We ran DD-RSH-CAM on Zn at the Ba position in rhombohedral BTO (remark: this charge state isn't settled) and found that its d_min(Zn–O), q = 0 is 2.02 Å, its Zn dopant offset from the lattice site at q = 0 is 1.15 Å, its d_min(Zn–O), q = -2 is 2.83 Å and its Zn dopant offset from the lattice site at q = -2 is 0.07 Å.